Simulation summary

Task: estimate the HSE result for the (110) surface of Pt2AuZn3 (P4/mmm) (4.0 Å film).
Answer: electron work function 4.69 eV

Task: estimate the r²SCAN result for In substituting for Mg in Ca₄MgAu (No. 216) (1-in-4 replacement).
Answer: ΔE_sub -1.06 eV

Q: What does LDA give for the (1 1 0) face of GaAlBi₂ (No. 122) (6.7-Å-thick slab) (remark: doubtful: it includes the strain energy of another functional's geometry)?
A: The surface energy σ is 0.56 J/m^2.

Q: What does HSE give for the (0 0 1) face of ZrAg₄ (No. 71) (21.8-Å-thick slab)?
A: The electron work function is 3.37 eV.

Q: What does vdW-DF3-opt1 give for neutral Ga on the Pt site (next to 2 Ga, 8 Pt and 2 Ti) in TiPt₆Ga (No. 123) (32-atom simulation cell)?
A: The near-Fermi-level density of states (DOS, window half-width ≈ 0.4 eV) is 0.367 states/eV per atom.

Task: estimate the PET-OMAD-S (machine-learned potential) result for La₃Mo₂WN₆ (No. 12).
Answer: volume 14.3 A^3/atom

Task: estimate the r²SCAN result for the (1 0 0) face of RhGa₃ (No. 136) (9.7-Å-thick slab).
Answer: electron work function 4.50 eV

Task: estimate the DD-RSH-CAM result for Si substituting for P in SrGeP₂O₈ (No. 15) (1-in-8 replacement) (remark: doubtful).
Answer: calculated widest gap in the density of states around E_F 5.617 eV

Q: What does r²SCAN give for Ca₂Cu₃Zn (No. 194)?
A: The near-Fermi-level density of states (DOS, window half-width ≈ 0.4 eV) is 0.520 states/eV per atom.

Q: What does r²SCAN give for Cu₄Rh₂Ti₅Al (No. 107)?
A: The magnetic moment per atom is 0.30 μ_B/atom.

Task: estimate the AM05 result for Cs₂WOCl₅ (No. 107) (remark: doubtful: the average over energy may be far from the value at the Fermi level itself, and can even change the other way).
Answer: near-Fermi-level density of states (DOS, window half-width ≈ 0.4 eV) 0.290 states/eV per atom

Task: estimate the HSE result for the (110) surface of MgSc2Ir (Fm-3m) (7.0 Å film) (remark: doubtful: it includes the strain energy of another functional's geometry).
Answer: surface energy σ 1.41 J/m^2